Computed values

| compound | space group | system | method | remark | highest optical phonon frequency at Γ [1/cm] |
|---|---|---|---|---|---|
| Sn3S4Se2 | C2/m | -3% uniaxial strain along [010] | r2SCAN+D3(BJ) | without LO-TO splitting | 336 |
| TiNbNi2Zn2 | P-3m1 | at 20 GPa | PET-OMAD-S (machine-learned potential) | without LO-TO splitting | 374 |
| Al2ZrN2 | R-3m | - | r2SCAN+D3(BJ) | without LO-TO splitting | 568 |
| CrTe2 | P63/mmc | - | rVV10 | not the ground state; doubtful; without LO-TO splitting | 316 |
| CaSnAs2O8 | C2/m | on the lattice of CaSnP2O8 | MACE-MPA-0 (machine-learned potential) | without LO-TO splitting | 920 |
| CaMgTl2I6 | Pm | - | rVV10 | without LO-TO splitting | 205 |
| Bi2In2S5O | P1 | -2.25% biaxial strain in the (010) plane, other dimensions held | DFT-PBEsol | without LO-TO splitting | 490 |
| TlPbGaCl6 | P3 | - | DFT-r2SCAN | without LO-TO splitting | 293 |
| Cd3Hg2Zn3S8 | P3m1 | at 1.5 GPa | PET-MAD-S 1.6+D3(BJ) (machine-learned potential) | without LO-TO splitting | 350 |
| Ru3Pt | Pm-3m | on the lattice of Fe3Pt | HSEsol | without LO-TO splitting | 214 |
| Sc6TeS12 | R-3 | - | SevenNet-0 (machine-learned potential) | without LO-TO splitting | 343 |
| AlBP2 | R3m | at 2 GPa | DFT-r2SCAN | without LO-TO splitting | 722 |
| InBi | P4/nmm | +1.5% shear strain between [100] and [001] | PET-OMat-S (machine-learned potential) | without LO-TO splitting | 129 |
| Ga4SnSb2Se | I-42m | - | PET-OMAD-S (machine-learned potential) | without LO-TO splitting | 223 |
| Pd3FeCu2 | P4/mmm | - | DFT-r2SCAN | without LO-TO splitting | 229 |
| Ni6Ga4AlSn | I4/mmm | - | DFT-r2SCAN | without LO-TO splitting | 278 |